Formula & Space group & Functional & Effective mass of holes at an angle of 26° to [110] [m₀] & Effective mass of holes at an angle of 3° to [1−1−1] [m₀] & Hole effective mass mh* at 24° from the (100) normal [m₀] \\
\hline
zinc hexafluoroantimonate & P-1 & r2SCAN+rVV10 & 7.2 & 10 & 28 \\